DFT results

formula	space group	case	method	remark	result
zinc-blende GeSi	-	Ge-site Cr	DD-RSH-CAM	unreliable, as a larger cell changes the relaxation energy greatly; this method missed its lab check on levels	mean phonon energy (hole capture at charge -1) 26 meV
diamond-cubic Ge	Fd-3m	Sr on Ge's site	HSE06 hybrid DFT	an unsure finite-size correction; not converged with the cell's size; a charge may not be stable; unreliable, as a larger cell changes the relaxation energy greatly; this method missed its lab check on levels	mean phonon energy (electron capture at charge -1) 15 meV